Task: estimate the PBEsol+DMFT result for Pt3TcO6 (Cmmm).
Answer: largest persistent d-electron local moment in the paramagnet 0.027 Bohr magnetons, maximum instantaneous local moment of a d shell 1.127 Bohr magnetons and quasiparticle mass enhancement 1/Z 1.016

Q: What does PBEsol+DMFT give for Pt3Rh (P4/nmm)?
A: The largest persistent d-electron local moment in the paramagnet is 0.191 Bohr magnetons, the maximum instantaneous local moment of a d shell is 1.293 Bohr magnetons and the quasiparticle mass enhancement 1/Z is 1.075.

Task: estimate the PBEsol+DMFT result for FeAlSn (I4mm) (+2.25% biaxial strain in the (001) plane).
Answer: largest persistent d-electron local moment in the paramagnet 0.926 Bohr magnetons, maximum instantaneous local moment of a d shell 1.856 Bohr magnetons and quasiparticle mass enhancement 1/Z 2.999

Task: estimate the PBEsol+DMFT result for FeCo (C2/m) (+3% equibiaxial strain in (001)).
Answer: largest persistent d-electron local moment in the paramagnet 0.824 Bohr magnetons, maximum instantaneous local moment of a d shell 2.013 Bohr magnetons and quasiparticle mass enhancement 1/Z 1.899

Q: What does PBEsol+DMFT give for Ga4V (Im-3m)?
A: The largest persistent d-electron local moment in the paramagnet is 0.483 Bohr magnetons, the maximum instantaneous local moment of a d shell is 1.848 Bohr magnetons and the quasiparticle mass enhancement 1/Z is 1.347.

Q: What does PBEsol+DMFT give for TaRuPb2O6 (P4/mmm)?
A: The largest persistent d-electron local moment in the paramagnet is 0.539 Bohr magnetons, the maximum instantaneous local moment of a d shell is 1.347 Bohr magnetons and the quasiparticle mass enhancement 1/Z is 1.798.

Q: What does PBEsol+DMFT give for BeRuSi (I4mm)?
A: The largest persistent d-electron local moment in the paramagnet is 0.000 Bohr magnetons and the maximum instantaneous local moment of a d shell is 1.358 Bohr magnetons.

Task: estimate the PBEsol+DMFT result for Cu2Ni3Ag (P-3m1).
Answer: largest persistent d-electron local moment in the paramagnet 0.317 Bohr magnetons, maximum instantaneous local moment of a d shell 1.005 Bohr magnetons and quasiparticle mass enhancement 1/Z 2.357

Task: estimate the PBEsol+DMFT result for Al3Fe5 (Im-3m) (-1% equibiaxial strain in (001)).
Answer: largest persistent d-electron local moment in the paramagnet 2.088 Bohr magnetons and maximum instantaneous local moment of a d shell 2.451 Bohr magnetons

Task: estimate the PBEsol+DMFT result for Li2CrBr4 (C2/m) (+1.6% biaxial strain in the (010) plane).
Answer: largest persistent d-electron local moment in the paramagnet 3.994 Bohr magnetons and maximum instantaneous local moment of a d shell 4.050 Bohr magnetons

Q: What does PBEsol+DMFT give for CoMoW (P3m1)?
A: The largest persistent d-electron local moment in the paramagnet is 0.503 Bohr magnetons, the maximum instantaneous local moment of a d shell is 1.766 Bohr magnetons and the quasiparticle mass enhancement 1/Z is 1.519.

Q: What does PBEsol+DMFT give for FeTi2Si2 (Immm) (+1.5% shear strain between [001] and [010])?
A: The largest persistent d-electron local moment in the paramagnet is 0.338 Bohr magnetons, the maximum instantaneous local moment of a d shell is 1.749 Bohr magnetons and the quasiparticle mass enhancement 1/Z is 1.320.

Task: estimate the PBEsol+DMFT result for MAX-phase GaCr2N.
Answer: largest persistent d-electron local moment in the paramagnet 2.128 Bohr magnetons and maximum instantaneous local moment of a d shell 2.782 Bohr magnetons

Q: What does PBEsol+DMFT give for Mn3MoSe4 (P-43m) (keeping the MoMn3Te4 lattice)?
A: The largest persistent d-electron local moment in the paramagnet is 4.044 Bohr magnetons and the maximum instantaneous local moment of a d shell is 4.121 Bohr magnetons.

Q: What does PBEsol+DMFT give for Cr3Se4 (R-3) (keeping the Mo3Se4 lattice)?
A: The largest persistent d-electron local moment in the paramagnet is 0.413 Bohr magnetons and the maximum instantaneous local moment of a d shell is 2.007 Bohr magnetons.

Task: estimate the PBEsol+DMFT result for CoPtFeMn (Imm2).
Answer: largest persistent d-electron local moment in the paramagnet 2.653 Bohr magnetons and maximum instantaneous local moment of a d shell 3.118 Bohr magnetons

Q: What does PBEsol+DMFT give for Cr3Ta5 (P4/mmm)?
A: The largest persistent d-electron local moment in the paramagnet is 0.324 Bohr magnetons, the maximum instantaneous local moment of a d shell is 1.888 Bohr magnetons and the quasiparticle mass enhancement 1/Z is 1.196.

Q: What does PBEsol+DMFT give for Co4FeZr (F-43m) (-2.4% equibiaxial strain in (001))?
A: The largest persistent d-electron local moment in the paramagnet is 2.517 Bohr magnetons and the maximum instantaneous local moment of a d shell is 2.735 Bohr magnetons.

Q: What does PBEsol+DMFT give for MnRuLaSi2 (F222)?
A: The largest persistent d-electron local moment in the paramagnet is 2.838 Bohr magnetons and the maximum instantaneous local moment of a d shell is 3.174 Bohr magnetons.

Task: estimate the PBEsol+DMFT result for PtCr3 (Pm-3m).
Answer: largest persistent d-electron local moment in the paramagnet 0.519 Bohr magnetons, maximum instantaneous local moment of a d shell 2.131 Bohr magnetons and quasiparticle mass enhancement 1/Z 1.523

Task: estimate the PBEsol+DMFT result for Al8Ni2Nb (Immm) (+1.5% equibiaxial strain in (100)).
Answer: largest persistent d-electron local moment in the paramagnet 0.108 Bohr magnetons, maximum instantaneous local moment of a d shell 1.720 Bohr magnetons and quasiparticle mass enhancement 1/Z 1.091

Q: What does PBEsol+DMFT give for Al3Co3W2 (P4mm)?
A: The largest persistent d-electron local moment in the paramagnet is 0.293 Bohr magnetons, the maximum instantaneous local moment of a d shell is 1.479 Bohr magnetons and the quasiparticle mass enhancement 1/Z is 1.358.

Q: What does PBEsol+DMFT give for Ir12Co2Ni (I4/m)?
A: The largest persistent d-electron local moment in the paramagnet is 0.545 Bohr magnetons, the maximum instantaneous local moment of a d shell is 1.577 Bohr magnetons and the quasiparticle mass enhancement 1/Z is 1.276.

Task: estimate the PBEsol+DMFT result for CrBrI2 (Amm2) (remark: not the ground state).
Answer: largest persistent d-electron local moment in the paramagnet 3.263 Bohr magnetons and maximum instantaneous local moment of a d shell 3.451 Bohr magnetons

Task: estimate the PBEsol+DMFT result for double perovskite barium ferromolybdate (-2.4% equibiaxial strain in (110)).
Answer: largest persistent d-electron local moment in the paramagnet 4.718 Bohr magnetons and maximum instantaneous local moment of a d shell 4.746 Bohr magnetons

Task: estimate the PBEsol+DMFT result for GaNi2Ru (P4/mmm).
Answer: largest persistent d-electron local moment in the paramagnet 0.265 Bohr magnetons, maximum instantaneous local moment of a d shell 1.498 Bohr magnetons and quasiparticle mass enhancement 1/Z 1.631

Q: What does PBEsol+DMFT give for WVTa2N4 (P3m1)?
A: The largest persistent d-electron local moment in the paramagnet is 0.096 Bohr magnetons, the maximum instantaneous local moment of a d shell is 1.688 Bohr magnetons and the quasiparticle mass enhancement 1/Z is 1.061.

Task: estimate the PBEsol+DMFT result for Al2CoIr2FeZr2 (P-4m2) (uniaxial strain ∥ [001]: +0.5%).
Answer: largest persistent d-electron local moment in the paramagnet 0.607 Bohr magnetons, maximum instantaneous local moment of a d shell 1.698 Bohr magnetons and quasiparticle mass enhancement 1/Z 1.880

Q: What does PBEsol+DMFT give for Fe2BiSbO8 (Immm)?
A: The largest persistent d-electron local moment in the paramagnet is 4.700 Bohr magnetons and the maximum instantaneous local moment of a d shell is 4.728 Bohr magnetons.

Task: estimate the PBEsol+DMFT result for Pd2Ir (I4/mmm) (at 12 GPa).
Answer: largest persistent d-electron local moment in the paramagnet 0.054 Bohr magnetons, maximum instantaneous local moment of a d shell 0.768 Bohr magnetons and quasiparticle mass enhancement 1/Z 1.055

Q: What does PBEsol+DMFT give for hexagonal dichromium nitride?
A: The largest persistent d-electron local moment in the paramagnet is 0.490 Bohr magnetons, the maximum instantaneous local moment of a d shell is 2.076 Bohr magnetons and the quasiparticle mass enhancement 1/Z is 1.566.

Q: What does PBEsol+DMFT give for ScCr5N6 (C2/m) (at 4 GPa)?
A: The largest persistent d-electron local moment in the paramagnet is 2.782 Bohr magnetons and the maximum instantaneous local moment of a d shell is 3.007 Bohr magnetons.